A neutral Al-on-Ga antisite in GaAlBAs3 [P3m1] (24-atom cell, from the pure elements) was studied in SCAN (remark: doubtful: it includes the strain energy of another functional's geometry), where its defect formation enthalpy ΔHf equals -0.40 eV.

Within HSE06 hybrid DFT, cubic Cu₄OSe(110) surface [P-43m, No. 215] (9.9 Å thick) is found to have an electron affinity (EA) of 5.19 eV.

monoclinic Pb₃S₂Se(100) surface [C2/m, No. 12] (19.3 Å thick) was studied in DFT (PBE), where its ionization potential (IP) equals 4.49 eV.

N at the O position (N_O) in a sheet of Tl₂O (on 1 of 12 sublattice sites) was studied in r2SCAN meta-GGA, where its lattice parameter a equals 3.541 Å, its thickness t measured between outermost atomic centres equals 3.047 Å, its average distance from the impurity site to the 6 nearest atoms equals 2.547 Å and its relative change in area per atom equals 0.613 %.

tetragonal CaCu₂O₂ [I4₁/amd, No. 141] was studied in PBE+U, where its electron band mass equals 0.46 m₀.

Within DFT (PBE), tetragonal RuNi(110) surface [P4/mmm, No. 123] (12.8 Å thick) is found to have a mean density of states in a window of roughly ±0.2 eV centred on EF of 1.579 states/eV per atom.

Within PBE0@PBE, monoclinic HfZrO₄(001) surface [P2₁, No. 4] (10.4 Å thick) is found to have a computed Eg^dir of 5.246 eV.

Within DFT (PBEsol), hexagonal CoPd [P-6m2, No. 187] is found to have a lattice parameter a of 2.652 Å, a c lattice constant of 4.186 Å, a density ρ of 10.77 g/cm³, a mean nearest-neighbour (NN) spacing of 2.593 Å and a shortest interatomic distance of 2.593 Å.

Ge at the In position (Ge_In) in rhombohedral InAlS₃ [R32, No. 155] (on 1 of 6 sublattice sites) was studied in DFT (PBE), where its lattice parameter a equals 6.364 Å, its c lattice constant equals 17.07 Å, its average distance from the impurity site to the 6 nearest atoms equals 2.589 Å and its relative change in volume per atom equals -0.803 %.

A neutral Co vacancy in CoNiGe2 [Pmn21] (32-atom cell, from the pure elements) was studied in DFT (PBEsol) (remark: doubtful: it includes the strain energy of another functional's geometry), where its defect formation enthalpy ΔHf equals 1.24 eV.

Within DFT (PBE), cubic MoTe₂(001) surface [Pa-3, No. 205] (13.5 Å thick) (remark: doubtful: the cells may differ in a second way, such as a distortion that only some of them made, so their differences needn't come from the stated change) is found to have a mean nearest-neighbour (NN) spacing of 2.685 Å, a slab thickness between the outermost nuclei of 11.22 Å and a shortest interatomic distance of 2.642 Å.

Within HSE06@PBE, a 2D sheet of monoclinic BiSb₃Se₃Te₃ [Pm, No. 6] (2 layers thick) (remark: doubtful) is found to have an electron affinity (EA) of 4.13 eV.